Formula  Symmetry  Method  Result
SmHP₄O₁₂  #2  r²SCAN  C24 -8.2 GPa; C25 -0.2 GPa; C26 -9.7 GPa; C34 -13.7 GPa; C35 -0.4 GPa; C36 -9.5 GPa
ZrCl₂ (zirconium dichloride)  #2  r2SCAN+rVV10  C24 -1.0 GPa; C25 0.0 GPa; C26 -4.0 GPa; C34 -7.7 GPa; C35 -8.8 GPa; C36 2.7 GPa
Sr₂Ir₂Al₃  #12  r²SCAN  C11 103 GPa; C12 41.3 GPa; C13 41.5 GPa; C22 142 GPa; C23 83.3 GPa; C33 151 GPa
HfZr₇  #71  r²SCAN  C11 195 GPa; C12 53.2 GPa; C13 42.5 GPa; C22 163 GPa; C23 77.1 GPa; C33 160 GPa
YSeS  #14  r²SCAN  C46 1.0 GPa
Cs2PtBr4  P4/mmm  r2SCAN+rVV10  C11 19.6 GPa; C12 3.8 GPa; C13 10.0 GPa; C33 21.4 GPa; C44 9.3 GPa; C66 5.6 GPa
Na₂Mn₃O₇  #2  r2SCAN+U  C44 65.6 GPa; C55 33.2 GPa; C66 67.9 GPa; C14 -7.0 GPa; C15 12.2 GPa; C16 10.6 GPa
Ti₃NiO  #63  r²SCAN  C44 75.6 GPa; C55 104 GPa; C66 92.5 GPa